Si₃₆N₂₂C₂₈H₅₄ model of a-SiCN:H at 39 at% H, reaction Si-N + HF → Si-F + H-N of one molecule with one Si-N bond, single representative site, d(Si–N) = 1.77 Å, attacked Si coordination: 1 N + 3 C, leaving N coordination: 3 Si, ∠Si–N–Si = 113° and 119° to the breaking bond; PBE0-D3(BJ) on r2SCAN+rVV10 geometries (remark: the glass is a bond-switching model; the highest of 2 saddles); calculated band gap Eg at Γ for the transition structure 5.54 eV